Calculated properties

G₀W₀@r²SCAN run on VCrO3 in No. 161, start: r²SCAN finished: E_g (G0W0/r2SCAN) = 1.48 eV, smallest direct QP gap between same-spin bands from single-shot GW on r2SCAN = 1.50 eV, spin splitting of the conduction band edge (r2SCAN+G0W0) = 0.00 eV, VBM spin splitting from G0W0 with an r2SCAN starting point = 0.00 eV